compound, symmetry, method, r2SCAN+U rms vibrational amplitude of Li per Cartesian direction at 0 K [Å], average force constant of lithium (r²SCAN+U) [N/m]
monoclinic LiCo2AlO4, Pc, "harmonic phonons (r2SCAN+U, with PBEsol+U's Born charges)", 0.0787, 78